DFT results

Task: estimate the hybrid DFT (HSE06) result for Si-site Os (OsSi) in 4H-silicon carbide (4H polytype, charge +2, spin 1, on the quasi-cubic site of Si, about C3v symmetry, nucleus: C with 3 Si at 1.92 to 1.94 Å and 1 Os at 1.94 Å, 1.94 Å from the atom with the most spin, mean of 3 alike).
Answer: isotropic ¹³C hyperfine coupling constant -9.79 MHz, axial component b of the carbon-13 hyperfine tensor (A∥ = a + 2b) -2.08 MHz, net unpaired spin inside the atomic Voronoi polyhedron 0.065 electrons, l = 0 projected spin population in the atom's PAW sphere -0.002 electrons and local p-channel spin population (PAW-sphere projection) 0.020 electrons

Task: estimate the r2SCAN on HSE06 geometries result for Os on C's site in C in Fd-3m (charge -1, spin 1/2, about C3v symmetry, nucleus: C with 3 C at 1.49 to 1.52 Å and 1 Os at 1.85 Å, 1.85 Å from the atom with the most spin, mean of 3 alike) (remark: in a test radical the isotropic part was over 25% off the all-electron value).
Answer: isotropic ¹³C hyperfine coupling constant 0.94 MHz and axial component b of the carbon-13 hyperfine tensor (A∥ = a + 2b) 2.33 MHz